DFT results

compound	case	method	remark	upper bound on log10(k∞/s⁻¹) at 200 °C	upper bound on log10(k∞/s⁻¹) at 300 °C	upper bound on log10(k∞/s⁻¹) at 400 °C
gas-phase reaction TiCl4(NH3) → TiCl4 + NH3	-	a collision-limit estimate on PBE0-D3(BJ)	not checked against measurements	9.9	11.2	12.0
gas-phase reaction SiH3(OAc) → SiH3 + OAc	-	a collision-limit estimate on PBE0-D3(BJ)	not checked against measurements	-30.3	-21.8	-15.8
gas-phase reaction CrI2 → CrI + I	-	a collision-limit estimate on ωB97M-V//PBE0-D3(BJ)	not checked against measurements	-8.8	-4.6	-1.6
gas-phase reaction Rh(hfac)(C2H4)2 → Rh(hfac)(C2H4) + C2H4	hfac: hexafluoroacetylacetonato	a collision-limit estimate on CCSD(T)//PBE0-D3(BJ)	not checked against measurements	-1.5	2.1	4.6
gas-phase reaction SiMe3(nPr) → SiMe3 + nPr	-	a collision-limit estimate on PBE0-D3(BJ)	not checked against measurements	-19.1	-12.2	-7.4
the gas-phase reaction Cr(CO)5(CNMe) → Cr(CO)5 + CNMe	CNMe: methyl isocyanide	a collision-limit estimate on PBE0-D3(BJ)	not checked against measurements	-3.4	0.4	3.1
gas-phase reaction SiCl3Br → SiCl3 + Br	-	a collision-limit estimate on ωB97M(2)//PBE0-D3(BJ)	not checked against measurements	-25.5	-18.1	-12.9
gas-phase reaction CH2Cl2 → CHCl2 + H	-	a collision-limit estimate on ωB97M(2)//PBE0-D3(BJ)	not checked against measurements	-27.4	-19.6	-14.1
gas-phase reaction NH2I → NHI + H	-	a collision-limit estimate on r2SCAN-D4//PBE0-D3(BJ)	not checked against measurements	-24.6	-17.4	-12.3
gas-phase reaction Se(NH2)2 → Se(NH2) + NH2	-	a collision-limit estimate on ωB97M(2)//PBE0-D3(BJ)	not checked against measurements	-7.5	-3.0	0.2
gas-phase reaction BMe2(NEtMe) → BMe2 + NEtMe	-	a collision-limit estimate on CCSD(T)//PBE0-D3(BJ)	not checked against measurements	-36.8	-26.8	-19.8
gas-phase reaction AlCl2(NHEt) → AlCl2 + NHEt	-	a collision-limit estimate on CCSD(T)//PBE0-D3(BJ)	not checked against measurements	-27.4	-19.3	-13.6
the gas-phase reaction TaBr4 → TaBr3 + Br	-	a collision-limit estimate on ωB97M(2)//PBE0-D3(BJ)	not checked against measurements; a ground state's spin is unsure	-23.6	-16.4	-11.4
the gas-phase reaction RhCp(CO)(N2) → RhCp(CO) + N2	-	a collision-limit estimate on r2SCAN-D4//PBE0-D3(BJ)	not checked against measurements; the program warned about an electronic state; a ground state's spin is unsure	3.6	6.0	7.7
the gas-phase reaction W(C6H6)(CO)3 → W(C6H6)(CO)2 + CO	-	a collision-limit estimate on r2SCAN-D4//PBE0-D3(BJ)	not checked against measurements; a ground state's spin is unsure	-12.4	-7.1	-3.3
gas-phase reaction Mg(tBu)2 → Mg(tBu) + tBu	-	a collision-limit estimate on ωB97M-V//PBE0-D3(BJ)	not checked against measurements	-1.4	2.3	4.9